Computed values

| Formula | Space group | Case | Method | Result |
|---|---|---|---|---|
| RuTaTiW | P4mm, #99 | (1 1 0) face, film thickness 17.7 Å | HSE06 hybrid DFT | density of states within about 0.2 eV of the Fermi energy 0.594 states/eV per atom |
| BaAg2 | P6/mmm | (11-20) surface, 9.6 Å film | HSE06 hybrid DFT | theoretical energy band gap 0.0 eV |
| As<sub>5</sub>In<sub>6</sub>P | R3, #146 | - | r2SCAN meta-GGA | length of lattice vector a 7.421 Å; unit-cell edge length c 21.13 Å |
| Cu3Al5 | C2/m | (100) surface, 9.2 Å film | EAM (force field) | γ<sub>surf</sub> 1.2 J/m² |
| Al<sub>3</sub>GaInP<sub>5</sub> | Imm2, #44 | - | GGA-PBEsol | V/N 21 A^3/atom |
| HfS<sub>8</sub>Sn<sub>2</sub>Zr | C2/m, #12 | substitutional bromine impurity at the sulfur site (BrS) (next to 1 Hf, 1 Sn and 1 Zr), substitution level 1/32 | r2SCAN+D3(BJ) | theoretical width of the largest electronic gap close to E<sub>F</sub> 0.754 eV; theoretical occupied-unoccupied gap 0.000 eV |
| Ag<sub>9</sub>Cu | P4/m, #83 | (1 0 1) face, film thickness 10.1 Å | r2SCAN meta-GGA | γ<sub>surf</sub> 1.1 J/m² |
| MgB7 | Imma | Sc substituting for Mg (12-fold site), 1 in 4 | r2SCAN meta-GGA | length of lattice vector a 5.974 Å; lattice parameter b 10.59 Å; unit-cell edge length c 8.087 Å; average nearest-neighbor distance at the 12-coordinate dopant site 2.378 Å; relative change in volume per atom 1.631 % |